| Crystal | Space group | Theory | Result |
|---|---|---|---|
| C$_{15}$H$_{20}$N$_2$O$_3$ | Cc | r2SCAN with spin–orbit coupling | VB spin splitting 0.00 meV; spin-orbit-induced spin splitting in the conduction band 0.00 meV |
| C$_9$H$_{11}$Cl$_3$N$_2$O$_3$ | P$\bar{1}$ | r2SCAN with spin–orbit coupling | VB spin splitting 0.00 meV; coefficient α of the SOC-induced valence-band spin splitting 0.00 eV Å; spin-orbit-induced spin splitting in the conduction band 0.00 meV; conduction-band spin-splitting coefficient α 0.00 eV Å |
| C$_{13}$H$_{12}$BrN$_3$O$_4$ | Cc | r2SCAN with spin–orbit coupling | VB spin splitting 19 meV; spin-orbit-induced spin splitting in the conduction band 0.00 meV |
| Cs$_3$Rb$_2$TlCl$_6$ | C2/m | r2SCAN with spin–orbit coupling | VB spin splitting 0.00 meV; coefficient α of the SOC-induced valence-band spin splitting 0.00 eV Å; spin-orbit-induced spin splitting in the conduction band 0.00 meV; conduction-band spin-splitting coefficient α 0.00 eV Å |
| CsIn$_3$O$_5$ | Pnma | r2SCAN with spin–orbit coupling | VB spin splitting 0.00 meV; coefficient α of the SOC-induced valence-band spin splitting 0.00 eV Å; spin-orbit-induced spin splitting in the conduction band 0.00 meV; conduction-band spin-splitting coefficient α 0.00 eV Å |
| cubic double perovskite Ba$_2$BiSbO$_6$ | - | r2SCAN with spin–orbit coupling | VB spin splitting 0.00 meV; coefficient α of the SOC-induced valence-band spin splitting 0.00 eV Å; spin-orbit-induced spin splitting in the conduction band 0.00 meV; conduction-band spin-splitting coefficient α 0.00 eV Å |
| CsIn$_4$Br$_5$ | I4/mmm | r2SCAN with spin–orbit coupling | VB spin splitting 0.00 meV; coefficient α of the SOC-induced valence-band spin splitting 0.00 eV Å; spin-orbit-induced spin splitting in the conduction band 0.00 meV; conduction-band spin-splitting coefficient α 0.00 eV Å |
| BaSnAs$_2$ | I$\bar{4}$2d | r2SCAN with spin–orbit coupling | VB spin splitting 0.00 meV; coefficient α of the SOC-induced valence-band spin splitting 0.09 eV Å; spin-orbit-induced spin splitting in the conduction band 13 meV |
| Na$_3$TcO$_5$ | P3$_1$21 | r2SCAN with spin–orbit coupling | VB spin splitting 2 meV; spin-orbit-induced spin splitting in the conduction band 0.00 meV |
| C10H8ClN3O4 | P21 | r2SCAN with spin–orbit coupling | VB spin splitting 0.00 meV; spin-orbit-induced spin splitting in the conduction band 0.00 meV |
| Cs$_3$KAs$_2$O$_5$ | Cm | r2SCAN with spin–orbit coupling | VB spin splitting 0.00 meV; spin-orbit-induced spin splitting in the conduction band 0.00 meV |
| RaGeTeO$_6$ | P$\bar{6}$c2 | r2SCAN with spin–orbit coupling | VB spin splitting 9 meV; spin-orbit-induced spin splitting in the conduction band 0.00 meV |